Calculated properties

When MgZrTe2 (space group P63/mmc) is calculated with r2SCAN+rVV10, the theoretical band gap is 0.38 eV.